Simulation summary

Q: What does DFT (PBE) give for Fe_Zn in MgCdZn2O4 (space group Amm2) (12.5% Fe) (remark: doubtful: the moment doesn't fit the electron count, so bands are partly filled on this k-mesh)?
A: The cell spin magnetic moment is 4.453 Bohr magnetons and the largest local magnetic moment (spin contribution) is 3.718 Bohr magnetons.

Q: What does DFT (PBEsol) give for neutral V_Al (site 1 of 2) in InGa3Al2Sb6 (space group P3m1) (36-atom cell) (remark: doubtful: the moment doesn't fit the electron count, so bands are partly filled on this k-mesh)?
A: The cell spin magnetic moment is 0.556 Bohr magnetons and the largest local magnetic moment (spin contribution) is 0.058 Bohr magnetons.

Task: estimate the DFT (PBE) result for a neutral P vacancy in GaAlNP (space group P3m1) (36-atom cell) (remark: doubtful).
Answer: cell spin magnetic moment 0.000 Bohr magnetons and largest local magnetic moment (spin contribution) 0.000 Bohr magnetons

Q: What does DFT-LDA give for Sb_Se in ordered InSe0.5S0.5 (space group P-6m2) (1 in 8) (remark: doubtful)?
A: The cell spin magnetic moment is 0.333 Bohr magnetons and the largest local magnetic moment (spin contribution) is 0.151 Bohr magnetons.

Q: What does DFT (PBEsol) give for neutral V_Mn in K6MnO4 (space group P6_3mc) (44-atom cell)?
A: The cell spin magnetic moment is 13 Bohr magnetons and the largest local magnetic moment (spin contribution) is 3.498 Bohr magnetons.

Task: estimate the r2SCAN meta-GGA result for Sb_S (site 1 of 3) in wurtzstannite silver zinc tin sulfide (1 in 16).
Answer: cell spin magnetic moment 1 Bohr magnetons and largest local magnetic moment (spin contribution) 0.189 Bohr magnetons

Task: estimate the r2SCAN meta-GGA result for neutral Al_P (site 1 of 2) in ordered AlAs0.5P0.5 (space group P3m1) (32-atom cell) (remark: doubtful: the moment doesn't fit the electron count, so bands are partly filled on this k-mesh).
Answer: cell spin magnetic moment 0.625 Bohr magnetons and largest local magnetic moment (spin contribution) 0.063 Bohr magnetons

Task: estimate the PBE+D3(BJ) result for In_W in 3R-tungsten disulfide (1 in 16) (remark: doubtful: the moment doesn't fit the electron count, so bands are partly filled on this k-mesh).
Answer: cell spin magnetic moment 0.551 Bohr magnetons and largest local magnetic moment (spin contribution) 0.037 Bohr magnetons

Task: estimate the DFT (PBEsol) result for neutral V_As in Sr2TlAsI2 (space group P-6m2) (under +0.75% of biaxial strain in the (0001) plane (on the ordered crystal's own axes), 24-atom cell) (remark: doubtful).
Answer: cell spin magnetic moment 1.001 Bohr magnetons

Task: estimate the DFT-LDA result for Cd substituting for Ga (site 1 of 2) in Ga2ScN3 (space group P63mc) (25% Cd).
Answer: cell spin magnetic moment 0.956 Bohr magnetons and largest local magnetic moment (spin contribution) 0.308 Bohr magnetons

Task: estimate the r²SCAN+D3(BJ) result for a neutral Hg vacancy in HgSnCO (space group R3m) (64-atom cell) (remark: doubtful: the moment doesn't fit the electron count, so bands are partly filled on this k-mesh).
Answer: cell spin magnetic moment 1.5 Bohr magnetons and largest local magnetic moment (spin contribution) 0.570 Bohr magnetons

Task: estimate the DFT-LDA result for I_S (site 1 of 3) in HfZrS3Se (space group P3m1) (1 in 12) (remark: doubtful).
Answer: cell spin magnetic moment 0.333 Bohr magnetons and largest local magnetic moment (spin contribution) 0.036 Bohr magnetons

Q: What does DFT (PBEsol) give for Sb_Ge in manganese metagermanate ilmenite (1 in 8)?
A: The cell spin magnetic moment is 0.926 Bohr magnetons and the largest local magnetic moment (spin contribution) is 3.933 Bohr magnetons.

Task: estimate the r2SCAN meta-GGA result for N_O in CrReO4 (space group P-43m) (6.25% N).
Answer: cell spin magnetic moment 19 Bohr magnetons and largest local magnetic moment (spin contribution) 3.156 Bohr magnetons

Q: What does PW91 give for In substituting for Mg in Mg3ZnO4 (space group Pm-3m) (1 in 12) (remark: doubtful)?
A: The cell spin magnetic moment is 0.003 Bohr magnetons and the largest local magnetic moment (spin contribution) is 0.000 Bohr magnetons.

Task: estimate the DFT-LDA result for a neutral O vacancy (next to 1 Ti) in Pb2ZrTiO6 (space group P4mm) (30-atom cell).
Answer: cell spin magnetic moment 0.065 Bohr magnetons and largest local magnetic moment (spin contribution) 0.023 Bohr magnetons

Q: What does r2SCAN meta-GGA give for neutral V_N (site 8 of 8) in Al3Ta3N8 (space group Pm) (42-atom cell)?
A: The cell spin magnetic moment is 1 Bohr magnetons and the largest local magnetic moment (spin contribution) is 0.068 Bohr magnetons.

Q: What does vdW-DF-C09 give for neutral V_In (site 1 of 2) in ε-indium monoselenide (32-atom cell) (remark: doubtful: the moment doesn't fit the electron count, so bands are partly filled on this k-mesh)?
A: The cell spin magnetic moment is 0.512 Bohr magnetons and the largest local magnetic moment (spin contribution) is 0.052 Bohr magnetons.

Task: estimate the DFT (PBEsol) result for neutral H_i in Mg6CdZnO8 (space group P2/m) (32-atom cell) (remark: doubtful).
Answer: cell spin magnetic moment 0.124 Bohr magnetons and largest local magnetic moment (spin contribution) 0.024 Bohr magnetons

Task: estimate the DFT (PBEsol) result for P substituting for S (next to 3 Sb) in a sheet of Bi2Sb2S3Te3 (1 in 6) (remark: doubtful: the moment doesn't fit the electron count, so bands are partly filled on this k-mesh).
Answer: cell spin magnetic moment 0.777 Bohr magnetons and largest local magnetic moment (spin contribution) 0.068 Bohr magnetons

Q: What does DFT (PBE) give for Ga_Si in 3C-silicon carbide (space group F-43m) (1 in 16) (remark: doubtful)?
A: The cell spin magnetic moment is 0.262 Bohr magnetons and the largest local magnetic moment (spin contribution) is 0.017 Bohr magnetons.

Task: estimate the r2SCAN meta-GGA result for a neutral Mg vacancy in MgCN2 (space group R-3m) (32-atom cell).
Answer: cell spin magnetic moment 2 Bohr magnetons and largest local magnetic moment (spin contribution) 0.148 Bohr magnetons

Q: What does r²SCAN+D3(BJ) give for neutral S_Ga in In3GaSe2S2 (space group R3m) (under +2.4% of biaxial strain in the (0001) plane (on the ordered crystal's own axes), 32-atom cell) (remark: doubtful)?
A: The cell spin magnetic moment is 0.400 Bohr magnetons and the largest local magnetic moment (spin contribution) is 0.085 Bohr magnetons.

Q: What does DFT (PBE) give for neutral O_i in MnSe (manganese selenide) (space group P-3m1) (36-atom cell) (remark: doubtful)?
A: The cell spin magnetic moment is 0.177 Bohr magnetons and the largest local magnetic moment (spin contribution) is 4.387 Bohr magnetons.

Task: estimate the LDA+U result for N_O (site 9 of 10) in Ta2NbVO10 (space group Pm) (5% N).
Answer: cell spin magnetic moment 1.003 Bohr magnetons and largest local magnetic moment (spin contribution) 0.478 Bohr magnetons

Task: estimate the DFT (PBEsol) result for Si substituting for B (site 2 of 4) in B2AlN3 (space group P3m1) (25% Si) (remark: doubtful).
Answer: cell spin magnetic moment 0.341 Bohr magnetons and largest local magnetic moment (spin contribution) 0.040 Bohr magnetons

Task: estimate the r²SCAN0 result for neutral V_Sb (next to 3 Al and 1 Ga) in Al5GaAs2Sb4 (space group C2) (36-atom cell) (remark: doubtful).
Answer: cell spin magnetic moment 1 Bohr magnetons

Task: estimate the DFT (PBE) result for Cd_Al (next to 3 As and 1 P) in In2Al2P3As (space group R3m) (1 in 8) (remark: doubtful: the moment doesn't fit the electron count, so bands are partly filled on this k-mesh).
Answer: cell spin magnetic moment 0.555 Bohr magnetons and largest local magnetic moment (spin contribution) 0.054 Bohr magnetons

Task: estimate the PBE+D3(BJ) result for Si_B in calcite-type lutetium borate (1 in 6).
Answer: cell spin magnetic moment 1 Bohr magnetons and largest local magnetic moment (spin contribution) 0.677 Bohr magnetons

Q: What does r2SCAN meta-GGA give for Mn_Li in Li2ZnOSe (space group P4/mmm) (1 in 16) (remark: doubtful: the moment doesn't fit the electron count, so bands are partly filled on this k-mesh)?
A: The cell spin magnetic moment is 5.024 Bohr magnetons and the largest local magnetic moment (spin contribution) is 3.901 Bohr magnetons.

Task: estimate the HSE06+D3(BJ) result for Ag substituting for Zn in Mg3ZnS4 (space group Pm-3m) (1 in 4) (remark: doubtful).
Answer: cell spin magnetic moment 0.000 Bohr magnetons and largest local magnetic moment (spin contribution) 0.000 Bohr magnetons

Q: What does DFT (PBE) give for neutral V_Si (site 1 of 2) in ordered Ge0.25Si0.75O2 (space group C2/m) (36-atom cell) (remark: doubtful: the moment doesn't fit the electron count, so bands are partly filled on this k-mesh)?
A: The cell spin magnetic moment is 3.326 Bohr magnetons and the largest local magnetic moment (spin contribution) is 0.236 Bohr magnetons.